First-principles data

zincblende GaAs, Pt on the Ga site, charge 0, spin 3/2, about Td symmetry, nucleus: As with 4 Ga at 2.45 to 2.46 Å, 10.12 Å from the atom with the most spin, mean of 12 alike by PBEsol on HSE06 geometries (remark: the ground state is unsure) => CQ(⁷⁵As) 1.21 MHz, spin density integrated over the atom's Voronoi cell 0.011 electrons